Calculated properties

At the r2SCAN+rVV10 level, anatase TiO₂ co-doped with 1 N substituting for O and 1 interstitial H per 16 formula units (most stable configuration found, stress-free, Pm symmetry) (remark: not checked against measurements) shows a mean bond length of H of 1.026 Å, a shortest bond of H of 1.026 Å and an effective coordination number of H of 1.
At the DD-PBE0 on r2SCAN+rVV10 geometries level, perovskite-phase SrTiO₃ with 1 scandium substituted for titanium and 1 hydrogen interstitial for every 8 formula units (stress-free P1 structure, lowest-energy arrangement identified) (remark: not checked against measurements) shows a calculated band gap of 3.54 eV.